Computed values

[r2SCAN meta-GGA] LaPd4Zn [Cmmm], -3% biaxial strain in the (100) plane: lowest zone-centre optic mode frequency (negative when imaginary) = 59.39 cm^-1